DFT results

Task: estimate the r2SCAN+U result for 9R-BaMnO3 [R-3m].
Answer: S11 + S12 at 0 K 3.74 1/TPa, elastic compliance constant s13 at T = 0 K -0.66 1/TPa and elastic compliance constant s33 at T = 0 K 3.98 1/TPa